Crystal & Symmetry & Method & Spin-splitting coefficient α for conduction electrons [eV Å] \\
\hline
Rb2LiScBr6 & Fm-3m & r2SCAN + SOC & 0.00 \\
WO$_{3}$ & Im-3 & r2SCAN + SOC & 0.00 \\
Sr2HfTiO6 & Fm-3m & r2SCAN + SOC & 0.00 \\
YLiRb$_{2}$Cl$_{6}$ & Fm-3m & r2SCAN + SOC & 0.00 \\
cubic perovskite ZrBaO$_{3}$ & - & r2SCAN + SOC & 0.00 \\